First-principles data

compound, system, functional, remark, log10 of the uptake rate on Mo(110) over that on SiOCH (150 °C)
bare Mo(110) versus methylated amorphous SiO2 (SiOCH model) with 2.8 Si-CH3 per nm² and 1.4 OH per nm², "initial uptake of bis(ethylcyclopentadienyl)ruthenium after the inhibitor acetic acid (100 Pa; a full layer wherever it stays), 10 Pa precursor partial pressure", transition-state theory on optB88-vdW//r2SCAN+rVV10 (no better than guessing on published processes), "r2SCAN+rVV10 missed its lab check on sticking probabilities; first steps on ideal surfaces, not a film's selectivity; one patch of a glass that a learned potential made; the slab may have a lower form; this approach missed its lab check on selectivity", 13.3